DFT results

rev-vdW-DF2//PBE0-D3(BJ) gives the gas-phase reaction SiCl2I2 → SiCl2 + I2 (remark: not checked against measurements) an enthalpy change for the reaction at 298 K of 250.4 kJ/mol.